r2SCAN meta-GGA predicts that Ca$_{4}$BiSeSI [I$\bar{4}$m2, no. 119] has a mean electron effective mass of 0.33 electron masses. r2SCAN meta-GGA gives Cs2CaMgBi2 [P-4m2] a mean electron effective mass of 0.14 electron masses. LMBJ predicts that Sr$_{3}$SSe$_{2}$ [P$\bar{3}$m1, no. 164] has a mean electron effective mass of 0.46 electron masses. r2SCAN meta-GGA gives PtTeO$_{4}$ [I$\bar{4}$, no. 82] a mean electron effective mass of 0.61 electron masses. DFT-LDA gives NaLiTe [P4$_{2}$/mmc, no. 131] a mean electron effective mass of 0.22 electron masses. r2SCAN meta-GGA predicts that Ag$_{2}$AsGaO$_{4}$ [P$\bar{3}$m1, no. 164] has a mean electron effective mass of 0.48 electron masses. r2SCAN+D3(BJ)-ATM gives ScBi$_{3}$Se$_{4}$Cl$_{4}$ [Cm, no. 8] a mean electron effective mass of 0.32 electron masses. GGA-PBEsol predicts that Mg$_{2}$ScNbO$_{6}$ [R3, no. 146] (remark: doubtful) has a mean electron effective mass of 2.08 electron masses. GGA-PBEsol gives Cd$_{3}$Zn$_{2}$Se$_{2}$Te$_{3}$ [R3m, no. 160] a mean electron effective mass of 0.06 electron masses. r2SCAN+rVV10 gives AlPTe$_{3}$Se [P1, no. 1] a mean electron effective mass of 0.44 electron masses. r2SCAN meta-GGA gives ZnGaAlS$_{2}$O$_{2}$ [C2, no. 5] a mean electron effective mass of 0.31 electron masses. HSE06 hybrid DFT predicts that Cs4TeSeS4 [Cm] has a mean electron effective mass of 0.63 electron masses. HISS gives Cd$_{2}$Mg$_{2}$SeS$_{3}$ [C2, no. 5] a mean electron effective mass of 0.23 electron masses. GGA-PBEsol gives ScGaAl$_{2}$N$_{4}$ [Pm, no. 6] a mean electron effective mass of 0.27 electron masses. OFR2 gives Pb$_{2}$CdSnSe$_{4}$ [R3m, no. 160] a mean electron effective mass of 0.14 electron masses. r2SCAN meta-GGA predicts that ZnBe$_{4}$SSe$_{4}$ [I$\bar{4}$m2, no. 119] has a mean electron effective mass of 0.42 electron masses. WC predicts that CdMgZnSSe$_{2}$ [Cc, no. 9] has a mean electron effective mass of 0.14 electron masses. GGA-PBEsol gives InAl$_{3}$P$_{2}$Sb$_{2}$ [R3m, no. 160] a mean electron effective mass of 0.11 electron masses. HSE06 hybrid DFT predicts that Al$_{5}$B$_{2}$P$_{2}$As$_{5}$ [R3m, no. 160] has a mean electron effective mass of 0.26 electron masses. PBEsol+SOC predicts that NaIBr$_{6}$ [R$\bar{3}$, no. 148] has a mean electron effective mass of 3.97 electron masses. r2SCAN meta-GGA predicts that Au2In2TeSe3 [C2] has a mean electron effective mass of 0.28 electron masses. GGA-PBEsol gives Cu$_{5}$AuAs$_{2}$ [I4/mmm, no. 139] a mean electron effective mass of 0.32 electron masses. rVV10 predicts that TiSnPtS6 [R3] has a mean electron effective mass of 1.19 electron masses. rVV10 predicts that BiSbAlS$_{4}$Cl [Cm, no. 8] has a mean electron effective mass of 0.34 electron masses.